First-principles data

- bare NiSi(010), in the setting Pnma, whose b is the shortest axis, surface Ni atom (bonded to 4 Si, and to Cl of the adsorbate; 0.1 Å above the adsorbate-free surface's top heavy atom) beside reacted AlMeCl2 (split into AlCl2 (on Ni and Si) and CH3 (on Si)), coverage 0.89 per nm²: r2SCAN ΔSCF on r2SCAN+rVV10 geometries (remark: its lab check passed, but had no case like this; the thin slab distorts; the surface is metastable, as it has a lower form; its calibration, in a metal, may not carry over; other products may be lower) Ni 2p3/2 core-level binding energy relative to EF (calibrated against one experimental peak) 852.76 eV
- reaction IrCl(CO)3(g) + 1/2 chd(g) → Ir(s) + 1/2 C6H6(g) + 3 CO(g) + HCl(g), chd: 1,3-cyclohexadiene: ωB97M(2) with measured sublimation enthalpies (remark: the same calculation in ωB97M-V missed its lab check) enthalpy of reaction at 298 K 1.67 eV
- F on O's site in amorphous In-Ga-Zn oxide (In:Ga:Zn = 2:1:1), mean over sites, Fermi level at the conduction band minimum, against ½F2 and ½O2: HSE06 (relaxed in HSE06) (remark: a learned potential made the glass; not checked against measurements; the sites that gave a value needn't be typical; some sites trap no further electrons; some of its traps are shallow in r2SCAN, and may ionise in a larger cell) energy of formation for charge state -1 0.69 eV
- gas-phase reaction Pd(PF3)3 → Pd(PF3)2 + PF3: a collision-limit estimate on CCSD(T)//PBE0-D3(BJ) (remark: not checked against measurements) log10 k∞ (s⁻¹), upper bound, 200 °C 7.1, log10 k∞ (s⁻¹), upper bound, 300 °C 9.0, log10 k∞ (s⁻¹), upper bound, 400 °C 10.3
- diamond cubic Si [Fd-3m], interstitial Sc, charge +1, spin 1, about C3v symmetry, nucleus: Sc with 10 Si at 2.50 to 2.82 Å, part of the defect and with the most spin: HSE06 (remark: transition-metal guests' couplings missed their lab check; the ground state is unsure; the orbital term is left out, and may be large) isotropic component of the ⁴⁵Sc hyperfine interaction -16.6 MHz, axial anisotropic part b of the scandium-45 hyperfine tensor (A∥ = a + 2b) -3.98 MHz
- bare Mo(110), bis(tert-butylimido)bis(dimethylamido)molybdenum adsorbed on a full inhibitor layer of (dimethylamino)trimethylsilane (bound by SiMe3(NMe2) → SiC5H14N* + ½ H2; 2.0 per nm²), 1.54 nm² cell: rev-vdW-DF2//r2SCAN+rVV10 (remark: not checked against measurements; includes a rearrangement of the surface; the inhibitors move aside, over an unknown barrier) energy of molecular adsorption, with negative values meaning bound -1.08 eV
- BaCu4As2 [R-3m], r²SCAN geometry: r2SCAN + Boltzmann transport with a constant mean free path (remark: this method missed its lab check) ordinary low-field Hall coefficient RH for B ∥ a at 295 K (negative for electrons) -11.2 ×10⁻¹⁰ m³/C, low-field ordinary Hall coefficient RH at 295 K for B ∥ c 7.77 ×10⁻¹⁰ m³/C, direction-averaged ordinary low-field Hall coefficient RH at 295 K (negative for electrons) -4.90 ×10⁻¹⁰ m³/C
- HfZrO4 [P21], Sb_Zr defect, atomically ordered alloy: G0W0 from r2SCAN + r2SCAN relaxation energies (remark: the host's gap may be too narrow; not converged with the cell's size; not checked against measurements) transition level ε(+/−) measured from the VBM 3.19 eV
- SiH3* -> SiH2* + H* on PtSi(011) with Si termination, in the b < a < c setting: harmonic transition-state theory on RPBE//rev-vdW-DF2 (remark: the saddle has no imaginary mode on a rigid slab) log10 of the forward rate constant in s⁻¹ at 200 °C 1.8, log10 of the forward rate constant in s⁻¹ at 300 °C 3.5, log10 of the forward rate constant in s⁻¹ at 400 °C 4.7, log10 of the reverse reaction rate per site in s⁻¹ at unit coverages and 300 °C 3.5
- a 3-atom Ir cluster on monolayer WS2, lowest form found, unreacted with the surface: PBEsol (remark: the same calculation in r2SCAN+rVV10 missed its lab check) Eb = [n E_adatom/slab − E_cluster/slab − (n − 1) E_slab]/n 1.08 eV, energy per metal atom referenced to the bulk phase of the metal 3.55 eV, energy released per atom on forming the adsorbed cluster from free gas-phase atoms (positive if exothermic) 4.82 eV
- Al(CH3)2Cl adsorbed on Rh(111): r2SCAN+rVV10//rev-vdW-DF2 (remark: the same calculation in rev-vdW-DF2 missed its lab check; some starts fell apart, so it may be short-lived; the slab's lower magnetic state isn't used) surface binding energy of the adsorbate, Eb (negative if bound) -2.44 eV, formation energy ΔEf with respect to solid aluminum and gaseous CH4, HCl and H2 -2.21 eV
- substitutional fluorine impurity (F_O) in an amorphous oxide of Ga and Zn in the atomic ratio 1:1, site: O, original bonds: O–Ga 1.83 Å, O–Ga 1.84 Å, O–Zn 1.98 Å: HISS (remark: a learned potential made the glass; not checked against measurements; one site in one model) transition level ε(+/−) measured down from the CBM 0.22 eV
- Ge, Vac_Ge defect, total spin moment of 0 μB in the 0 charge state and 1 μB in the -1 charge state: r2SCAN (remark: the spin is unsure; the carrier changes its orbital on the way; depends on the cell's size; such barriers missed their lab check, and real ones can be far lower) electron capture barrier from Marcus theory (initial charge state 0) 1.16 eV, ΔEb for h⁺ capture (Marcus), initial charge state -1 0.25 eV
- amorphous SiO2 with 4.1 OH per nm², C atom (in C2H6Si; bonded to 3 H and Si; one of 2 alike) of the adsorbed product of the step O-H* + O-SiMe2(NMe2)* → (O)2SiMe2* + HNMe2 (earlier: SiMe2(NMe2)2 binds at O-H and loses NMe2 as HNMe2), coverage 0.69 per nm²: HSE06 ΔSCF on r2SCAN+rVV10 geometries (remark: its lab check passed, but had no case like this; one small patch, and a learned potential made the glass; the surface is metastable, as it has a lower form; the product may have lower forms) C 1s BE (vs. E_vac of the adsorbate-free surface, one-point calibration to experiment) 290.15 eV
- amorphous oxide of In and Zn in the atomic ratio 1:1, O atom (neighbours Zn at 1.96 Å (which has 5 O), Zn at 1.97 Å (4 O), Zn at 2.04 Å (4 O), In at 2.17 Å (6 O)), pristine, quenched model 2, 1 eV broadening, energies calibrated against the measured ZnO peak: r2SCAN with a full core hole (remark: such values missed their lab check; a learned potential made the glass) O K-edge absorption onset at a cross section of 0.25 Mb 532.00 eV, center of mass of the O K-edge XAS spectrum between 528 and 548 eV 538.62 eV, 1st peak energy in O K-XANES (of 3 peaks) 534.8 eV, energy of the 2nd of 3 maxima in the oxygen K-edge X-ray absorption spectrum 538.9 eV, O K-edge XANES peak position (peak 3 of 3) 545.5 eV
- tetragonal (P42/nmc) HfO2, clamped to the polar phase's (101) plane at +1% biaxial strain, in its own lowest orientation: r2SCAN (remark: not checked against measurements) minimum pseudocubic lattice parameter 5.058 angstrom, intermediate pseudocubic lattice parameter 5.080 angstrom, longest pseudocubic axis 5.210 angstrom
- amorphous In-Zn oxide (In:Zn = 1:3), Zn atom (neighbours O at 2.00, 2.01, 2.05 and 2.08 Å; H at 1.68 Å; nearest metal Zn at 2.80 Å; 1.68 Å from the defect) at interstitial H (charge 0; as H on metal; nearest metals Zn at 1.7 Å, Zn at 2.0 Å, Zn at 2.2 Å, Zn at 2.7 Å and Zn at 2.8 Å): HSE06 on r2SCAN geometries (remark: a learned potential made the glass; the structure isn't a minimum in HSE06; the isotropic part lacks core polarization; this form is never the stable one in HSE06) ⁶⁷Zn isotropic hyperfine parameter A_iso -3.3 MHz, smallest-magnitude ⁶⁷Zn A-tensor principal component -6.9 MHz, principal value of A(⁶⁷Zn) with the second-largest magnitude 15.5 MHz, ⁶⁷Zn HFC tensor principal value of greatest magnitude -18.5 MHz
- WSi2 [I4/mmm], C11b structure, in uniaxial strain normal to (110), lateral lattice held: PBEsol tensile Cauchy stress σ at a strain of 1.2% 5.70 GPa, tensile Cauchy stress σ at a strain of 3% 13.3 GPa, tensile Cauchy stress σ at a strain of 6% 23.4 GPa, tensile Cauchy stress σ at a strain of 9% 30.9 GPa
- fluorite AuAl2(110) slab carrying one C adatom per surface supercell, slab supercell with a 153 Å² surface area per side: r2SCAN (remark: not checked against measurements; the bare face reconstructs in this cell) fraction of reflected electrons with conserved in-plane wavevector 0.48, interband reflection fraction for electrons 0.40
- Ga segregated at the Σ9 (221)[1-10] symmetric tilt grain boundary in fcc Ag, area per solute atom of 0.76 nm²: r2SCAN (remark: only its sign was checked against measurements) Rice-Wang change in work of separation per solute atom, solute at its most stable site on either fracture surface (negative if embrittling) 0.02 eV, change in work of separation per unit area (solute at its most stable site on either fracture surface) 0.00 J m-2
- dissociative attachment of a free electron to NCl2 (gas phase, products NCl⁻ and Cl): CCSD(T)//ωB97X-D3(BJ) (remark: not checked against measurements) thermochemical threshold at 0 K 1.22 eV
- amorphous oxide with a metal composition of In:Ga:Zn = 5:1:6, Zn atom (neighbours O at 1.97, 2.02, 2.02 and 2.05 Å; H at 1.78 Å; nearest metal Zn at 2.76 Å; 1.78 Å from the defect) at interstitial H (charge 0; as H on metal; nearest metals Zn at 1.8 Å, Zn at 1.9 Å, In at 2.1 Å, Zn at 2.1 Å and In at 3.2 Å): HSE06 on r2SCAN geometries (remark: a learned potential made the glass; the structure isn't a minimum in HSE06; the isotropic part lacks core polarization; this form is never the stable one in HSE06) ⁶⁷Zn isotropic hyperfine parameter A_iso -30.8 MHz, smallest-magnitude ⁶⁷Zn A-tensor principal component -17.7 MHz, principal value of A(⁶⁷Zn) with the second-largest magnitude -34.9 MHz, ⁶⁷Zn HFC tensor principal value of greatest magnitude -39.9 MHz
- a-InGaZnO4, In atom (bonded to 5 O; to 6 O without the defect; 2.29 Å from the defect) at an O vacancy (charge +2; the missing O was bonded to 2 In and 2 Zn; nearest metals Zn at 2.2 Å, In at 2.3 Å, In at 2.4 Å, Zn at 2.5 Å and Zn at 3.4 Å): r2SCAN (remark: not checked against measurements; a learned potential made the glass; without the cell's charged background, about 0.2 eV higher per unit of positive charge; with the core hole its sign may differ) In 1s BE shift (initial state only) vs. mean In BE of the defect-free film 0.07 eV, In 1s binding energy shift in the initial-state approximation, relative to the same atom without the defect 0.33 eV
- reaction Ru(Me-amd)* + O* → Ru(CH3NC(CH3)NCH2)* + OH* on Ru(0001), Me-amd: N,N'-dimethylacetamidinate: rev-vdW-DF2 (remark: the barrier may be too low, as DFT didn't follow the whole path) transition-state C–H bond length for the bond being broken 1.57 angstrom, forming H-O bond distance at the TS 1.10 angstrom, absolute value of the transition-state imaginary frequency, frozen slab 672 cm⁻¹, net QTAIM charge on the adsorbate in the transition state -0.47 e, ZPE difference between transition state and initial state -0.20 eV